{"formula": "aminated monoclinic HfO2(001) with 3.8 bridging NH2 and 3.8 bridging OH per square nanometre", "case": "band of the antisymmetric N-H stretch of NH2 bonded to two Hf (2 modes per cell) at the reacting site before the step N-H* + MoO2Cl2 → N-MoO2Cl* + HCl, 1.1 nm² surface cell", "xc": "r²SCAN+rVV10", "remark": "not checked against measurements", "out-of-plane IR intensity per cell [km/mol]": 2.5}
{"formula": "As1 Ga1", "case": "point defect Ir_{Ga}, charge 0, spin 1, about Cs symmetry, nucleus: Ir with 4 As at 2.38 to 2.41 Å, part of the defect and with the most spin", "xc": "HSE", "remark": "transition-metal guests' couplings missed their lab check; the ground state is unsure; much of the isotropic part may be the PAW potential's error; the PAW potential made test molecules' isotropic parts too large; the orbital term is left out, and may be large; the isotropic part lacks core polarization; in a test radical the isotropic part was over 25% off the all-electron value", "principal value of A(¹⁹³Ir) with the smallest absolute value [MHz]": -22.0, "iridium-193 hyperfine tensor eigenvalue with the second-largest absolute value [MHz]": -28.7, "¹⁹³Ir A-tensor principal component of greatest magnitude [MHz]": -58.2}
{"formula": "reaction Rh(CH2CHCHCH2)(Cp)* → Rh(cyclo[CCHCHCHCH])(CH2CHCHCH2)* + H* on Rh(211)", "xc": "harmonic transition-state theory on RPBE//rev-vdW-DF2", "remark": "an adsorbate's ring lies on the surface, and has nearly left its metal", "log₁₀(k_−1/s⁻¹), reverse step, per site with θ = 1 for each reacting adsorbate, T = 300 °C": -1.1}
{"formula": "cubic C1 Si1", "sg": "F-43m", "case": "substitutional S on the C site at the Si core of the Lomer edge dislocation, Burgers vector 1/2⟨110⟩, line along ⟨110⟩, glide plane (001), core structure: 5/7 ring, one defect per 12.3 Å of line", "xc": "dielectric-dependent r²SCAN hybrid on r²SCAN geometries", "remark": "the same calculation in r2SCAN missed its lab check in Si; may be much too strong, as the cell's other dislocations add to the shear; the crystal between the cell's cores is strongly sheared", "defect–dislocation binding energy for q = +2, positive for attraction [eV]": 2.94}